Simulation summary

PBE run on C49 TiSi2 [Cmcm], (001) surface, 3.6 Å film finished: nearest-neighbor distance averaged over all atoms = 2.452 Å, distance between the top and bottom atomic planes of the slab = 2.021 Å, separation of the closest pair of atoms = 2.365 Å
PBEsol run on hafnium tantalum carbide HfTa2C3 [#164], (10-10) face, film 8.3 angstroms in thickness finished: nearest-neighbor distance averaged over all atoms = 2.082 Å, distance between the top and bottom atomic planes of the slab = 7.023 Å, separation of the closest pair of atoms = 1.984 Å
PBE+D3(BJ) run on BiAsSeTe2 [R3m], sheet, 2 layers finished: nearest-neighbor distance averaged over all atoms = 2.910 Å, thickness d from the bottommost to the topmost atom = 16.63 Å, average interlayer distance d = 9.691 Å
PBEsol run on gallium antimonide GaSb [#119], (100) face, film 10.9 angstroms in thickness finished: nearest-neighbor distance averaged over all atoms = 2.833 Å, distance between the top and bottom atomic planes of the slab = 8.789 Å, separation of the closest pair of atoms = 2.830 Å
PBE run on gallium aluminum arsenide GaAl2As3 [#44], (100) face, film 8.1 angstroms in thickness finished: nearest-neighbor distance averaged over all atoms = 2.464 Å, distance between the top and bottom atomic planes of the slab = 6.604 Å, separation of the closest pair of atoms = 2.449 Å
PBEsol run on ScInN2 [P4/mmm], (110) surface, 6.8 Å film finished: nearest-neighbor distance averaged over all atoms = 2.229 Å, distance between the top and bottom atomic planes of the slab = 4.624 Å, separation of the closest pair of atoms = 2.173 Å
PBE run on vanadium nickel fluoride VNiF [#160], (11-20) face, film 5.2 angstroms in thickness finished: nearest-neighbor distance averaged over all atoms = 2.093 Å, distance between the top and bottom atomic planes of the slab = 4.382 Å, separation of the closest pair of atoms = 1.964 Å
PBE run on Ti-Mo compound TiMo [#65], (100) face, film 9.5 angstroms in thickness finished: nearest-neighbor distance averaged over all atoms = 2.620 Å, distance between the top and bottom atomic planes of the slab = 7.830 Å, separation of the closest pair of atoms = 2.575 Å
PBE+D3(BJ) run on MoReS4 [C2/m], sheet, 1 layer finished: nearest-neighbor distance averaged over all atoms = 2.390 Å, thickness d from the bottommost to the topmost atom = 3.304 Å, a = 3.101 Å, lattice parameter b = 5.493 Å
PBE run on Al6As4SbP (010) surface [#8], film 18.4 angstroms in thickness finished: nearest-neighbor distance averaged over all atoms = 2.455 Å, distance between the top and bottom atomic planes of the slab = 16.89 Å, separation of the closest pair of atoms = 2.393 Å
PBEsol run on Zr8S12TeSe3, 2D form finished: nearest-neighbor distance averaged over all atoms = 2.565 Å, thickness d from the bottommost to the topmost atom = 3.356 Å, a = 12.69 Å, lattice parameter b = 14.65 Å, mean nearest-neighbour (NN) distance of selenium for a coordination number of 3 = 2.681 Å, mean nearest-neighbour (NN) distance of tellurium for a coordination number of 3 = 2.899 Å
PBE run on CoNiGeSi (001) surface [#4], film 4.6 angstroms in thickness finished: nearest-neighbor distance averaged over all atoms = 2.351 Å, distance between the top and bottom atomic planes of the slab = 3.288 Å, separation of the closest pair of atoms = 2.299 Å
PBEsol run on Cd3HgZnTe5 [Cm], (010) surface, 9.1 Å film finished: nearest-neighbor distance averaged over all atoms = 2.701 Å, distance between the top and bottom atomic planes of the slab = 7.388 Å, separation of the closest pair of atoms = 2.578 Å
PBEsol run on tantalum manganese germanide TaMnGe4 [#12], (100) face, film 12.4 angstroms in thickness finished: nearest-neighbor distance averaged over all atoms = 2.596 Å, distance between the top and bottom atomic planes of the slab = 10.98 Å, separation of the closest pair of atoms = 2.500 Å
PBE run on Zr3CN2 [Immm], (010) surface, 4.6 Å film finished: nearest-neighbor distance averaged over all atoms = 2.224 Å, distance between the top and bottom atomic planes of the slab = 2.386 Å, separation of the closest pair of atoms = 2.214 Å
r2SCAN run on Y-Ag-Hg-In compound Y4AgHg2In [#166], (11-20) face, film 7.8 angstroms in thickness finished: nearest-neighbor distance averaged over all atoms = 3.132 Å, distance between the top and bottom atomic planes of the slab = 5.764 Å, separation of the closest pair of atoms = 2.986 Å